Simulation summary

rutile SnO2 (P42/mnm), F on O's site next to N on O's site, charge +1, spin 1/2, about C2v symmetry, nucleus: Sn with 4 O at 2.01 to 2.05 Å, 1 N at 2.09 Å and 1 F at 2.24 Å, 2.09 Å from the atom with the most spin, mean of 2 alike / r²SCAN on HSE06 geometries (remark: the isotropic part lacks core polarization) / ¹¹⁹Sn isotropic hyperfine parameter 455 MHz / anisotropic ¹¹⁹Sn hyperfine coupling constant b (A∥ = a + 2b) 10.9 MHz